First-principles data

At the r2SCAN+SOC level, the Ta-Ir-Rh compound Ta6IrRh in Pm-3, No. 200 shows a volume of 16.9 Å³/atom.
According to PBEsol, InAl3NAs3 in P3m1 has a volume of 20.8 Å³/atom.
According to PET-MAD-S 1.6 (machine-learned potential), the Ti-Sn compound Ti3Sn in Pm-3m, No. 221 has a volume of 18.0 Å³/atom.
According to PET-MAD-S 1.6 (machine-learned potential), the Au-Zn-Mg compound Au8Zn2Mg in C2/m, No. 12 has a volume of 17.0 Å³/atom.
At the PBEsol level, the Nd-Mn-Re-Ga compound Nd2MnReGa2 in P-4m2, No. 115 shows a volume of 20.7 Å³/atom.
According to r2SCAN+D3(BJ)+SOC, the Au-Pd-Cu-Sn compound AuPd2CuSn2 in P3m1, No. 156 (uniaxial strain ε = -0.5% along [1-100]) has a volume of 16.7 Å³/atom.
According to SevenNet-l3i5 (machine-learned potential), BaIrSiO6 in P312, No. 149 has a volume of 14.2 Å³/atom.
At the EAM (force field) level, the Fe-Ni compound Fe4Ni3 in I4/mmm, No. 139 (uniaxial strain ε = -1.2% along [001]) (remark: doubtful: it relaxed to a cell whose proportions differ from the given one's by over 8%) shows a volume of 10.8 Å³/atom.
At the Stillinger-Weber (force field) level, CdHgSTe in P3m1, No. 156 (+1.5% biaxial strain parallel to (11-20)) shows a volume of 29.4 Å³/atom.
At the r2SCAN+D3(BJ) level, AsPTe3 in C2/m, No. 12 shows a volume of 27.1 Å³/atom.
According to vdW-DF, the Ni-Pt-Sn compound Ni7PtSn8 in P-3m1, No. 164 has a volume of 18.9 Å³/atom.
According to MACE-MPA-0 (machine-learned potential), HgGaF5 in Immm has a volume of 15.4 Å³/atom.
According to r2SCAN, the strontium cobalt vanadium oxide SrCo3V4O12 in Im-3, No. 204 has a volume of 10.0 Å³/atom.
According to rev-vdW-DF2, the hafnium zirconium selenide HfZr2Se6 in P-31c, No. 163 (+2% biaxial strain parallel to (0001)) has a volume of 25.8 Å³/atom.
At the PET-OMat-S (machine-learned potential) level, the palladium silicide Pd6Si in P4/mmm, No. 123 (P = 4 GPa) shows a volume of 15.1 Å³/atom.
At the PET-OMat-S (machine-learned potential) level, MgYNi4 in F-43m shows a volume of 14.2 Å³/atom.